Computed values

Crystal	Symmetry	System	Functional	Remark	Result
1T-hafnium(IV) sulfide	P-3m1	+3.6% shear strain between [1-100] and [11-20]	rev-vdW-DF2	-	strain energy 5.247 meV/atom; shear stress 2.091 GPa
La$_4$O	Pm-3m	-2.4% biaxial strain in the (110) plane, other dimensions held	r2SCAN meta-GGA	-	near-Fermi-level density of states (DOS, window half-width ≈ 0.2 eV) 1.015 states/eV per atom; strain energy 12.69 meV/atom; ⟨σ$_∥$⟩ (tension positive) -3.129 GPa
WSi	P4/nmm	-1% uniaxial strain along [100]	HSE06 hybrid DFT	-	minimum optical phonon frequency ω$_{min}$ at the Γ point (imaginary modes negative) 176.2 cm-1
Al$_3$PAs$_2$	I4/mmm	-	r2SCAN meta-GGA	-	near-Fermi-level density of states (DOS, window half-width ≈ 0.2 eV) 0.339 states/eV per atom
HfGe$_3$Si$_2$N$_8$	R3m	-	r2SCAN meta-GGA	without LO-TO splitting	highest-frequency Γ mode without LO–TO splitting 1005 cm-1
Ba$_2$LaTaSe$_6$	R-3	-	r2SCAN+D3(BJ)-ATM	-	E$_{form}$ -1.8 eV/atom
InGa$_4$P$_4$Sb	R3m	-	r2SCAN meta-GGA	-	crystal density 4.647 g/cm3; average distance from each atom to its closest neighbor 2.420 angstrom; a 3.987 angstrom; unit cell dimension c 49.77 angstrom; mean distance between the phosphorus site and the 4 closest atoms 2.413 angstrom
Ti4AuCu	P4/mmm	on the lattice of Ti4NiCu	DFT (PBEsol)	-	near-Fermi-level density of states (DOS, window half-width ≈ 0.2 eV) 0.577 states/eV per atom; direction-averaged ω$_p$ 3.211 eV; in-plane Drude plasma frequency 3.383 eV; c-axis Drude plasma frequency 2.837 eV; ρ × λ (directional average) 17.01 10⁻¹⁶ Ω m²; basal-plane resistivity scaling figure of merit (ρ$_{0λ}$) 15.04 10⁻¹⁶ Ω m²
Nb$_2$Cr$_3$Mo	R-3m	+1% biaxial strain in the (0001) plane	PET-OMat-S (machine-learned potential)	-	minimum optical phonon frequency ω$_{min}$ at the Γ point (imaginary modes negative) 153.0 cm-1
Y$_4$N$_2$O$_3$	C2/m	-	r2SCAN meta-GGA	-	average distance from the Y site to its first coordination shell 2.309 angstrom
MnRh$_2$Sn	I4/mmm	-	SevenNet-0 (machine-learned potential)	-	Voigt–Reuss–Hill shear modulus 27.56 GPa; E$_{VRH}$ 78.32 GPa; Γ-point frequency of the computational cell's topmost phonon branch 188.2 cm-1; ν$_{VRH}$ 0.421; polycrystalline longitudinal sound velocity 4.477 km/s; aggregate shear-wave velocity V$_S$ 1.652 km/s
Ta$_2$Te	P4/nmm	-	vdW-DF3-opt2	-	mean atomic volume 22 A^3/atom
AlInGa2O4F4	Amm2	-	DFT (PBEsol)	-	aggregate shear-wave velocity V$_S$ 3.200 km/s; θ$_D$ from the mean sound velocity 464.6 K
Ga$_3$AlN$_2$P$_2$	Amm2	-	MS1	-	mean atomic volume 15 A^3/atom
La$_2$W$_4$SiGe$_3$C$_2$	I4mm	+1.6% uniaxial strain along [110], other dimensions held	PET-MAD-S 1.6 (machine-learned potential)	-	strain energy 4.757 meV/atom; uniaxial stress (tension positive) 5.616 GPa
YOsGe$_3$	I4mm	-	rev-vdW-DF2	-	minimum optical phonon frequency ω$_{min}$ at the Γ point (imaginary modes negative) 82.44 cm-1